First-principles data

When Pb6C5Ge (space group R3) is calculated with DFT (PBEsol), the density of states within about 0.4 eV of the Fermi level is 0.083 states/eV per atom. When Mo4Se7Te (space group Pm) (+4.5% biaxial strain in the (001) plane) is calculated with r2SCAN+rVV10, the theoretical band gap is 0.3 eV. We ran MACE-MPA-0 (machine-learned potential) on TaMo3 (space group P2/m) and found that its volume is 16 Å³/atom. When InGaSe2Te (space group R3m) is calculated with vdW-DF-C09, the density of states within about 0.2 eV of the Fermi level is 0.245 states/eV per atom. When Pd3Zn3Al2 (space group Pmm2) (under 12 GPa pressure) is calculated with DFT (PBEsol), the density of states at the Fermi level is 0.277 states/eV per atom. When ordered Hg0.5Zn0.5Te (space group R3m) (under biaxial strain of +3.6% in the (11-20) plane) is calculated with Stillinger-Weber (force field), the lowest optical phonon at the zone centre (negative if imaginary) is 46.83 cm⁻¹. We ran r2SCAN meta-GGA on Sc2GeSi (space group Amm2) (+1% biaxial strain in the (001) plane) and found that its density of states within about 0.2 eV of the Fermi level is 0.466 states/eV per atom and its mean Fermi velocity is 4.762 10⁵ m/s. We ran PET-OMat-S (machine-learned potential) on ZnHgSeTe (space group P3m1) and found that its lowest optical phonon at the zone centre (negative if imaginary) is 28.49 cm⁻¹. When GeSb (space group P4/mmm) is calculated with PW91 (remark: doubtful: it includes the strain energy of another functional's geometry), the energy relative to the rocksalt structure is 77.08 meV/atom. We ran DFT (PBE) on HfCo6Zn5Ga (space group P-6m2) and found that its volume is 13 Å³/atom. When ScBN2 (space group I4_1/amd) (under 5 GPa pressure) is calculated with r2SCAN meta-GGA, the density is 3.531 g/cm³, the mean distance to the nearest neighbour is 1.544 Å and the shortest distance from Sc to another atom is 2.022 Å. We ran DFT (PBE) on L12-ordered CuPt3 (shear strain of +3.6% between the [110] and [001] directions) and found that its mean distance to the nearest neighbour is 2.719 Å, its shortest distance from Pt to its first shell of neighbours is 2.719 Å and its longest distance from Pt to its first shell of neighbours is 2.789 Å. When PtSb2 (space group Pa-3) (in the AuSb2 lattice) is calculated with r2SCAN meta-GGA (remark: doubtful), the density of states within about 0.4 eV of the Fermi level is 0.188 states/eV per atom. We ran GFN1-xTB (tight binding) on Ga2AlP2As (space group P3m1) and found that its volume is 22 Å³/atom. We ran HSE06 hybrid DFT on Ag2MgGeS4 (space group Ama2) and found that its theoretical band gap is 1.8 eV. When W3GeSi5 (space group Cm) (+1.2% biaxial strain in the (001) plane) is calculated with DFT (PBEsol), the longest distance from Si to its first shell of neighbours is 2.693 Å and the strain normal to the (001) plane is -0.571 %. When Na2HCl (space group R-3m) (under biaxial strain of +3% in the (0001) plane) is calculated with DFT (PBEsol), the energy relative to the unstrained cell is 4.489 meV/atom and the mean in-plane stress, positive in tension is 1.317 GPa. When unstrained Si (Fd-3m) is measured, the smallest direct gap is 3.4 eV (300 K). When Si (space group I-43m) (+3.6% uniaxial strain parallel to [001]) is calculated with GLLB-SC, the theoretical smallest direct gap is 2.054 eV. We ran BKS (force field) on rutile-type SiO2 (shear strain of +3.6% between the [100] and [001] directions) and found that its energy relative to the unstrained cell is 8.488 meV/atom and its shear stress is 9.895 GPa. We ran DFT (PBE) on a 2D sheet of HfTiSe2Te2 (+0.5% uniaxial strain along the shortest lattice vector) and found that its lattice constant a is 3.782 Å, its lattice constant b is 6.513 Å, its mean distance to the nearest neighbour is 2.670 Å, its height between the outermost atoms is 3.346 Å, its shortest distance from Hf to its first shell of neighbours is 2.628 Å and its longest distance from Hf to its first shell of neighbours is 2.906 Å. We ran r2SCAN meta-GGA on Nb2TiVS8 (space group Cm) and found that its density of states within about 0.4 eV of the Fermi level is 0.369 states/eV per atom, its spin polarisation near the Fermi level is 34.52 % and its largest spin moment on one atom is 1.547 μB. When Fe2CoNi (space group Pmmm) (under biaxial strain of -2% in the (001) plane) is calculated with DFT-LDA, the longest distance from Fe to its first shell of neighbours is 2.510 Å and the strain normal to the (001) plane is 1.278 %. We ran HSE06 hybrid DFT on GeSiO4 (space group P-6m2) and found that its theoretical band gap is 6.3 eV. We ran HSE06@PBE on LiC (space group Immm) (+1% biaxial strain in the (010) plane) and found that its theoretical band gap is 4.6 eV.